formula & space group & case & theory & remark & magnetic moment [μB/atom] \\
\hline
CoAgAl2 & P4/mmm & - & DFT (r2SCAN) & - & 0.16 \\
ScFeAl$_{2}$O$_{6}$ & No. 164 & - & DFT (PBEsol) & not the ground state & 0.50 \\
MoVS2Se2 & P3m1 & +2.4% biaxial strain in the (0001) plane, other dimensions held & PBE+D3(BJ) & - & 0.13 \\
MoCo$_{2}$ & No. 227 & - & DFT (PBEsol) & - & 0.38 \\
Nd2CuO4 & I4/mmm & +4.5% uniaxial strain along [100] & DFT (PBEsol) & - & 0.80 \\
Zr$_{3}$VN & No. 63 & cell parameters taken from Zr$_{3}$AlN & optB88-vdW & - & 0.45 \\
K$_{14}$MnNiO$_{9}$ & No. 143 & - & PBE+U & - & 0.28 \\
sodium iron trifluoride & No. 63 & ferromagnetic order & PBE0 & - & 0.80 \\
Mn$_{2}$GaP$_{3}$ & No. 187 & under 9 GPa & DFT (PBEsol) & - & 0.07 \\
Gd$_{2}$Pd$_{2}$Pb & No. 127 & - & LDA (VWN) & - & 2.82 \\
VCuI2F & P2/m & on the lattice of VCuBr2F & DFT (PBEsol) & - & 0.58 \\
ordered Ba$_{0.25}$Sr$_{0.75}$VO$_{3}$ & No. 123 & - & DFT (r2SCAN) & - & 0.00 \\
TaV$_{3}$O$_{8}$ & No. 38 & uniaxial strain ∥ [010]: +1% & DFT (PBEsol) & - & 0.33 \\
ordered Ge$_{0.5}$Si$_{0.5}$CrS$_{3}$ & No. 146 & - & rVV10 & not the ground state & 0.60 \\
MnFe$_{2}$Ni$_{3}$ & No. 123 & - & DFT (PBE) & - & 1.56 \\
TmSb & F-43m & - & DFT (LDA) & - & 1.00 \\